K2Zn2MnTe4 (space group C2/m) by r2SCAN+rVV10 shifted to the HSE06 gap -> refractive index at 589 nm (perpendicular to the ab plane) 2.63, refractive index at 589 nm (along b) 2.77, refractive index at 589 nm (along a) 2.83
Rb3PbZn2F9 (space group P-3m1) by r²SCAN -> electrons per atom (filled shells, Rb 4p) 6.0, band centre from the valence band top (filled shells, Rb 4p) -9.05 eV, electrons per atom (filled shells, Pb 6s) 1.8, band centre from the valence band top (filled shells, Pb 6s) -4.92 eV, electrons per atom (filled shells, Pb 6p) 0.7, band centre from the valence band top (filled shells, Pb 6p) -4.19 eV
CeAmZr2O7 (space group Imma) by r2SCAN+U (remark: One compound that might be among its lowest competing phases, Ce5Am11O24 (structure by analogy, space group P1, with 40 atoms in its primitive cell), went uncalculated, so the energy above the hull may be too low) -> energy above hull 0.0 meV/atom
UB12 (space group Fm-3m) by r²SCAN -> calculated band gap 0.00 eV [experimental value: band gap = 0 eV (cubic UB12 type, a metal, no gap)]
TiCoSn (space group Pnma) by r²SCAN -> mean Bader charge (Ti) 1.26 e, mean Bader charge (Co) -0.62 e, mean Bader charge (Sn) -0.64 e
Nb2CrRh (space group P4/mmm) by r²SCAN -> unscreened plasma energy of free electrons 4.81 eV, least unscreened plasma energy over polarisations 4.31 eV, lowest plasmon 10.99 eV, plasmonic quality −ε1/ε2 at 633 nm 0.07, sunlight absorbed by an opaque piece 37 %, daylight through a 10 nm film 13 %
Hf2TiPd4Sb4 (space group I-42m) by r²SCAN -> bulk over shear modulus 2.57, longitudinal sound speed 4.42 km/s, transverse sound speed 2.24 km/s, mean sound speed 2.51 km/s, Debye temperature 266 K, minimum lattice thermal conductivity 0.63 W/(m K)
TeO3 (tellurium trioxide) (space group P6_322) by r2SCAN + SOC -> valence spin splitting 8 meV, valence spin splitting coefficient α 0.13 eV Å, conduction spin splitting 0.00 meV
Ca2MgRh2 (space group Immm) by r²SCAN (remark: metallic, and in good metals electrons carry most of the heat) -> bulk over shear modulus 2.30, longitudinal sound speed 4.71 km/s, transverse sound speed 2.47 km/s, mean sound speed 2.76 km/s, Debye temperature 297 K, minimum lattice thermal conductivity 0.70 W/(m K)
Tl3SrCd2F9 (space group P-3m1) by r²SCAN -> distance to the next valence band 0.02 eV
Mg2Au3Sn (space group P4/mmm) by r²SCAN -> nearest neighbours (Mg–Au) 2.81 Å, nearest neighbours (Au–Sn) 3.04 Å
Sr2CaAs2 (space group P-3m1) by r2SCAN+rVV10 -> hole mass (in the ab plane) 1.6 m_e, hole mass (along c) 0.17 m_e
ordered Cs0.25Rb0.75Br (space group Cmmm) by r2SCAN+rVV10 -> formation energy -1.99 eV/atom
Ba3La2Ti2Nb2O15 (space group P-3m1) by r²SCAN -> hole mass (in the ab plane) 3.5 m_e, hole mass (along c) 14 m_e
Sr2Ir3PtGe4 (space group P-4m2) by r²SCAN -> absorption of a small sphere in water (400 to 700 nm) 25 μm²/μm³, absorption of a small sphere in water (700 to 1350 nm) 4.5 μm²/μm³
Na2PbMgO4 (space group P2/m) by r²SCAN -> distance to the next valence band 0.07 eV